DFT results

[r2SCAN meta-GGA] Rb5Nb3OF18 (I4cm): average volume of rubidium atoms by Bader partitioning = 25.7 Å^3, average volume of niobium atoms by Bader partitioning = 8.6 Å^3, average volume of oxygen atoms by Bader partitioning = 16.3 Å^3, average volume of fluorine atoms by Bader partitioning = 15.9 Å^3
[r2SCAN meta-GGA] Na2RaSn (Pmmn): average volume of sodium atoms by Bader partitioning = 13.7 Å^3, average volume of radium atoms by Bader partitioning = 43.9 Å^3, average volume of tin atoms by Bader partitioning = 79.8 Å^3